Calculated properties

When a Si atom (bonded to 1 H at 1.48 Å and 3 Si at 2.32 to 2.33 Å; bonded to the added H; 2.1 Å into the Si from the interface) at a Si vacancy with added 2 H (charge -1; spin moment 1 μB; 3.4 Å into the Si from the interface) in a stack of SiO2 on Si(001) (model 3) is calculated with PBEsol ΔSCF on HSE06 geometries (remark: atoms' shifts narrowly missed their lab check; one small model of the interface; the frozen core made Si's shifts 12% too large in test molecules), the Si 2p ΔBE (initial-state part, ref. mean BE inside the Si without the defect) is -0.79 eV and the screening contribution to the Si 2p binding-energy shift with respect to the average inside the silicon without the defect is 0.29 eV.